Task: estimate the r²SCAN ΔSCF on r²SCAN+rVV10 geometries result for a surface Ru atom (bonded to 6 Al and 4 Ru, and to N of the adsorbate; 0.2 Å above the adsorbate-free surface's top heavy atom) beside intact adsorbed NMe3 on clean (110)-oriented RuAl surface (1.00 nm⁻² coverage) (remark: its lab check passed, but had no case like this; its calibration, in a metal, may not carry over).
Answer: EB(Ru 3d5/2) (EF = 0, calibrated to one experimental line) 278.86 eV